First-principles data

Ga4AlP3As2 (R3m) was studied in DFT-LDA, where its CBM effective mass equals 0.08 m0.
Within TASK, a nanosheet of platinum disulfide (PtS2) (#166) (2 layers) (remark: doubtful) is found to have a CBM effective mass of 0.57 m0.